First-principles data

## gaseous Sb(SH)3⁻, doublet, anion of: tris(sulfanyl)antimony
ωB97X-D3(BJ) results
distance from the Sb centre to the nearest ligand S atom: 2.418 angstrom
maximum Sb–S distance (central atom to ligand): 2.682 angstrom
smallest S–Sb–S bond angle: 82 deg
maximum S–Sb–S valence angle: 163 deg